When SiH3Cl* on TaSi2(10-12) (Si-terminated) with 7.9 Br per nm² pre-adsorbed (1.53 nm² cell) is calculated with rev-vdW-DF2 (remark: this method missed its lab check on clean surfaces; the surface itself rearranges; an adsorbed state may be short-lived; it may split as it lands; the layer has a lower arrangement that the search missed; may include a further rebuilding of the surface; it binds differently on the clean surface), the weakening of adsorption relative to the clean surface (positive if weaker) is 0.70 eV.
When Ir(cyclo[C(CH2)CHCHCHCH]) on O-precovered Ir(211), O coverage 3.7 nm⁻² (1.09 nm² cell) is calculated with r²SCAN+rVV10//rev-vdW-DF2 (remark: the same calculation in rev-vdW-DF2 missed its lab check on clean surfaces; an adsorbate's ring lies on the surface, and has nearly left its metal; it binds differently on the clean surface), the weakening of adsorption relative to the clean surface (positive if weaker) is 1.07 eV.
We ran r²SCAN+rVV10//rev-vdW-DF2 on CH3CH2OH adsorbed on Ru(0001) with a precoverage of 2.0 CH2CHCHCH2 nm⁻² (1.02 nm² cell) (remark: the same calculation in rev-vdW-DF2 missed its lab check on clean surfaces; it binds differently on the clean surface) and found that its weakening of adsorption relative to the clean surface (positive if weaker) is 0.28 eV.
We ran optB88-vdW//rev-vdW-DF2 on (CH3)3CNH2 adsorbed on Mo(110) with a precoverage of 10.7 CO nm⁻² (1.12 nm² cell) (remark: the same calculation in rev-vdW-DF2 missed its lab check on clean surfaces; it binds differently on the clean surface) and found that its weakening of adsorption relative to the clean surface (positive if weaker) is 0.89 eV.
We ran rev-vdW-DF2 on Al(CH3CH(CH2)CH3)3 adsorbed on Al-terminated RuAl(100) precovered with 1.2 chd per nm² (1.61 nm² cell, chd: 1,3-cyclohexadiene) (remark: this method missed its lab check on clean surfaces; it binds differently on the clean surface) and found that its weakening of adsorption relative to the clean surface (positive if weaker) is 0.64 eV.
When SiH2Cl2 adsorbed on Si-terminated C54-TiSi2(111) precovered with 15.4 F per nm² (1.36 nm² cell) is calculated with rev-vdW-DF2 (remark: this method missed its lab check on clean surfaces; the surface itself rearranges; the layer rearranges into a lower form than its reference; an adsorbed state may be short-lived; may include a further rebuilding of the surface; it binds differently on the clean surface), the weakening of adsorption relative to the clean surface (positive if weaker) is 0.11 eV.
When SiH2I2_ad on the Si termination of tetragonal WSi2(112) already bearing W adatoms at an areal density of 18.5 nm⁻² (1.24 nm² cell) is calculated with optB88-vdW//rev-vdW-DF2 (remark: the same calculation in rev-vdW-DF2 missed its lab check on clean surfaces; an adsorbed state may be short-lived; it may split as it lands; the layer is metastable; it binds differently on the clean surface), the weakening of adsorption relative to the clean surface (positive if weaker) is -1.45 eV.
When SiH3SiHSiH3 adsorbed on Ru/Si-terminated CsCl-type RuSi(110) precovered with 2.1 tmm per nm² (0.97 nm² cell, tmm: trimethylenemethane) is calculated with r²SCAN+rVV10//rev-vdW-DF2 (remark: the same calculation in rev-vdW-DF2 missed its lab check on clean surfaces; the surface itself rearranges; a bond is so stretched that an adsorbate may be little more than its pieces; the layer rearranges into a higher form than its reference, and a lower one may exist; an adsorbed state may be short-lived), the weakening of adsorption relative to the clean surface (positive if weaker) is 0.59 eV.
When SiH2I adsorbed on Si-terminated CoSi2(111) precovered with 3.4 (EtCp) per nm² (1.49 nm² cell) is calculated with rev-vdW-DF2 (remark: this method missed its lab check on clean surfaces; the layer rearranges into a higher form than its reference, and a lower one may exist; the layer has a lower arrangement that the search missed; the clean surface's cell may differ in width), the weakening of adsorption relative to the clean surface (positive if weaker) is 0.43 eV.
We ran r²SCAN+rVV10//rev-vdW-DF2 on SiH3SiH2 adsorption on CoSi(100) terminated by both Co and Si, bearing 1.9 preadsorbed ethylcyclopentadienyl ligands per nm² (1.56 nm² cell) (remark: the same calculation in rev-vdW-DF2 missed its lab check on clean surfaces; the slab's lower magnetic state isn't used; the clean surface's cell may differ in width) and found that its weakening of adsorption relative to the clean surface (positive if weaker) is 0.00 eV.
When CH3C(C)NC on the Al-precovered (14.3 atoms nm⁻²), Al/Co-terminated CoAl(110) surface (0.91 nm² cell) is calculated with r²SCAN+rVV10//rev-vdW-DF2 (remark: the same calculation in rev-vdW-DF2 missed its lab check on clean surfaces; the energy of spin polarization is rev-vdW-DF2's; the program warned about an electronic state; the slab's lower magnetic state isn't used), the weakening of adsorption relative to the clean surface (positive if weaker) is 0.93 eV.
We ran RPBE//rev-vdW-DF2 on Si3H8 adsorbed on Si-terminated NbSi2(10-12) precovered with 7.8 CH3O per nm² (1.53 nm² cell) (remark: the same calculation in rev-vdW-DF2 missed its lab check on clean surfaces; the surface itself rearranges; an adsorbed state may be short-lived; it may split as it lands; it binds differently on the clean surface) and found that its weakening of adsorption relative to the clean surface (positive if weaker) is 0.37 eV.
We ran r²SCAN+rVV10//rev-vdW-DF2 on TiF4(ads) on Al3Ti(110) with Al termination and a precoverage of 17.1 Al/nm² (1.4 nm² cell) (remark: the same calculation in rev-vdW-DF2 missed its lab check on clean surfaces; it binds differently on the clean surface) and found that its weakening of adsorption relative to the clean surface (positive if weaker) is 1.92 eV.
When H2* on Mo3Si(110) (Si-terminated) with 14.8 O per nm² pre-adsorbed (1.35 nm² cell) is calculated with optB88-vdW//rev-vdW-DF2 (remark: the same calculation in rev-vdW-DF2 missed its lab check on clean surfaces; the surface itself rearranges; the layer rearranges into a lower form than its reference; it binds differently on the clean surface), the weakening of adsorption relative to the clean surface (positive if weaker) is 0.23 eV.
When I2 on MnP-type RhSi(011) (axes b < a < c), Si termination, precovered with 8.8 Cl per nm² (1.58 nm² cell) is calculated with rev-vdW-DF2 (remark: this method missed its lab check on clean surfaces; an adsorbed state may be short-lived), the weakening of adsorption relative to the clean surface (positive if weaker) is 0.45 eV.
When RhCl3 adsorbed on Rh(111) precovered with 7.0 CH3 per nm² (1.01 nm² cell) is calculated with optB88-vdW//rev-vdW-DF2 (remark: the same calculation in rev-vdW-DF2 missed its lab check on clean surfaces; an adsorbed state may be short-lived; it may split as it lands), the weakening of adsorption relative to the clean surface (positive if weaker) is 1.16 eV.
When SiH2Cl on iPr-amd-precovered Ni/Si-terminated NiSi(111) (1.3 iPr-amd/nm²) (1.54 nm² cell, iPr-amd: N,N'-diisopropylacetamidinate) is calculated with optB88-vdW//rev-vdW-DF2 (remark: the same calculation in rev-vdW-DF2 missed its lab check on clean surfaces; the clean surface's cell may differ in width), the weakening of adsorption relative to the clean surface (positive if weaker) is 0.04 eV.
When Al(C2H5)3* on Al3Ta(110) (Al-terminated) with 15.1 F per nm² pre-adsorbed (1.4 nm² cell) is calculated with rev-vdW-DF2 (remark: this method missed its lab check on clean surfaces; the surface itself rearranges; an adsorbed state may be short-lived; it may split as it lands; the layer has a lower arrangement that the search missed; the search may have missed a lower arrangement of the layer; may include a further rebuilding of the surface; it binds differently on the clean surface), the weakening of adsorption relative to the clean surface (positive if weaker) is 0.41 eV.
We ran r²SCAN+rVV10//rev-vdW-DF2 on CuCl on C2H5-covered, Al-terminated θ-CuAl2(001) (C2H5 coverage 6.2 nm⁻²) (1.46 nm² cell) (remark: the same calculation in rev-vdW-DF2 missed its lab check on clean surfaces; the surface itself rearranges; an adsorbed state may be short-lived; the layer has a lower arrangement that the search missed) and found that its weakening of adsorption relative to the clean surface (positive if weaker) is 0.64 eV.
We ran RPBE//rev-vdW-DF2 on AlI3(ads) on (Al,Rh)-terminated RhAl(110) with I preadsorbed at 4.9 nm⁻² (1.01 nm² cell) (remark: the same calculation in rev-vdW-DF2 missed its lab check on clean surfaces; an adsorbed state may be short-lived; it may split as it lands; the clean surface was searched harder than the layer) and found that its weakening of adsorption relative to the clean surface (positive if weaker) is 2.98 eV.
We ran optB88-vdW//rev-vdW-DF2 on Mo(CO)6 adsorbed on the silicon-terminated (112) face of tetragonal MoSi2 already covered with 4.8 hydrogen atoms per square nanometer (slab cell with a surface area of 1.65 nm²) (remark: the same calculation in rev-vdW-DF2 missed its lab check on clean surfaces; an adsorbed state may be short-lived; it binds differently on the clean surface) and found that its weakening of adsorption relative to the clean surface (positive if weaker) is 0.02 eV.
When AlCl3* on acac-precovered NiAl(110) (mixed Al–Ni termination, 2.4 acac ligands/nm²) (1.64 nm² cell, acac: acetylacetonate) is calculated with r²SCAN+rVV10//rev-vdW-DF2 (remark: the same calculation in rev-vdW-DF2 missed its lab check on clean surfaces; the clean surface's cell may differ in width), the weakening of adsorption relative to the clean surface (positive if weaker) is -0.09 eV.